{"formula": "orthorhombic Rb2PbF4", "sg": "Pbam", "xc": "r²SCAN", "Bader volume averaged over Rb sites [Å3]": 25.6, "Bader volume averaged over Pb sites [Å3]": 23.0, "Bader volume averaged over F sites [Å3]": 17.7}
{"formula": "triclinic C15H10Cl4N2O5", "sg": "P-1", "xc": "r2SCAN+rVV10", "convex hull distance ΔE_hull [meV per atom]": 235, "cohesion energy [eV atom⁻¹]": 5.03, "calculated density [g/cm^3]": 1.79}
{"formula": "Li5HF4", "sg": "R-3m", "xc": "r²SCAN", "n-type DOS effective mass [m_e]": 3.1, "300 K effective density of conduction-band states NC [per cm³]": 1.4e+20, "energy separation to the next conduction band [eV]": 2.69, "hole effective mass [m_e]": 1.6, "effective hole mass for density of states calculations [m_e]": 4.0, "effective density of states in the valence band at 300 K [per cm³]": 2e+20}
{"formula": "PtTeI2", "sg": "P21/m", "xc": "r2SCAN+rVV10", "total DOS at the Fermi energy calculated with SOC [per eV per atom]": 0.05}
{"formula": "monoclinic Co3CrO8", "sg": "Cc", "xc": "r2SCAN+U", "computed energy band gap [eV]": 0.40}
{"formula": "Ca5Ge2Si", "sg": "I4/mcm", "xc": "r²SCAN", "elastic stiffness constant C11 [GPa]": 87.9, "elastic stiffness constant C12 [GPa]": 24.6, "elastic stiffness constant C13 [GPa]": 25.2, "elastic stiffness constant C33 [GPa]": 59.3, "elastic stiffness constant C44 [GPa]": 29.3, "elastic stiffness constant C66 [GPa]": 46.2}
{"formula": "orthorhombic La3Pd2Au3", "sg": "Cmcm", "xc": "r²SCAN", "minimum palladium–gold bond distance d_min [Å]": 2.76, "minimum lanthanum–gold bond distance d_min [Å]": 2.99, "minimum lanthanum–palladium bond distance d_min [Å]": 3.06}
{"formula": "orthorhombic NaCe2N3", "sg": "Immm", "xc": "r2SCAN + spin-orbit coupling", "r2SCAN Eg w/ SOC [eV]": 1.28}
{"formula": "orthorhombic La3Sb2S", "sg": "Fddd", "xc": "r2SCAN+rVV10", "Bader volume averaged over La sites [Å3]": 24.0, "Bader volume averaged over Sb sites [Å3]": 42.7, "Bader volume averaged over S sites [Å3]": 31.7}
{"formula": "orthorhombic PbSnIBr3", "sg": "Cmcm", "xc": "r2SCAN shifted to the HSE06 gap + spin-orbit coupling", "refractive index along the a axis at 589 nm": 2.60, "refractive index n along [010] at λ = 589 nm": 2.50, "nc(589 nm)": 2.70}
{"formula": "Li4InBr5", "sg": "P3m1", "xc": "r2SCAN+rVV10", "in-plane electron effective mass m*ab [m_e]": 0.66}
{"formula": "hexagonal Ca2AuZn2As3", "sg": "P6_3/mmc", "xc": "r²SCAN", "average QTAIM charge of Ca [e]": 1.46, "average QTAIM charge of Au [e]": -0.77, "average QTAIM charge of Zn [e]": 0.56, "average QTAIM charge of As [e]": -1.09}
{"formula": "tetragonal Y2RhPt3Si4", "sg": "P-4m2", "xc": "r²SCAN", "Y 4d PDOS per atom integrated over occupied states": 2.1, "occupied Y 4d band center relative to the Fermi level [eV]": -2.98, "Rh 4d PDOS per atom integrated over occupied states": 8.4, "occupied Rh 4d band center relative to the Fermi level [eV]": -3.32, "Pt 5d PDOS per atom integrated over occupied states": 8.9, "occupied Pt 5d band center relative to the Fermi level [eV]": -4.86}
{"formula": "WFe14Si", "sg": "Cmmm", "xc": "r²SCAN", "average volume per atom [Å3/atom]": 11.8}
{"formula": "triclinic C9H6FeO8", "sg": "P-1", "xc": "r2SCAN+rVV10", "bulk modulus B [GPa]": 12}
{"formula": "monoclinic holmium pentaphosphide (HoP5)", "sg": "P2_1/m", "xc": "HSE06", "remark": "4f levels left out", "computed energy band gap [eV]": 0.67}
{"formula": "orthorhombic LaIrPd", "sg": "Imma", "xc": "r²SCAN", "electric field gradient Vzz at La [×10²¹ V/m²]": 1.32, "(Vxx − Vyy)/Vzz at the La site": 0.71, "magnitude of CQ(La) [MHz]": 6.58, "highest La NQR frequency [MHz]": 1.33, "electric field gradient Vzz at Pd [×10²¹ V/m²]": -12.8, "(Vxx − Vyy)/Vzz at the Pd site": 0.13}
{"formula": "hexagonal FeCm4OS6", "sg": "P6_3mc", "xc": "r²SCAN", "computed smallest valence-to-conduction band separation at the same k-point [eV]": 0.76}
{"formula": "monoclinic tetratitanium heptoxide (Ti4O7)", "sg": "C2/m", "xc": "r2SCAN+U", "mh* at 10° from [101] [m_e]": 3.3, "mh* along b [m_e]": 12, "mh* at 2° from [10−1] [m_e]": 32}
{"formula": "monoclinic TlAcO3", "sg": "P2_1/m", "xc": "r²SCAN", "minimum thallium–oxygen bond distance d_min [Å]": 2.15, "minimum actinium–oxygen bond distance d_min [Å]": 2.49}
{"formula": "tetragonal SrAg4Sn2", "sg": "P4_2/mnm", "case": "Sn-119 Moessbauer spectrometry", "xc": "r²SCAN", "Sn Mössbauer isomer shift with respect to CaSnO3 or SnO2 [mm/s]": 1.98, "electric quadrupole splitting at the tin nucleus [mm/s]": 0.83, "electric field gradient Vzz at Sn [×10²¹ V/m²]": -9.21, "(Vxx − Vyy)/Vzz at the Sn site": 0.75}
{"formula": "Ti4AuC2Bi", "sg": "P-6m2", "xc": "r²SCAN", "total DOS at the Fermi energy calculated with SOC [per eV per atom]": 0.51}
{"formula": "monoclinic Rb4AmO4", "sg": "C2/m", "xc": "r2SCAN+rVV10", "Am-site μ_spin magnitude (incl. SOC) [μ_B]": 3.97}
{"formula": "triclinic CuHTe", "sg": "P-1", "xc": "r2SCAN+rVV10", "magnitude of CQ(H) [MHz]": 0.221, "highest H NQR frequency [MHz]": 0.166, "electric field gradient Vzz at Te [×10²¹ V/m²]": 32.0, "(Vxx − Vyy)/Vzz at the Te site": 0.09}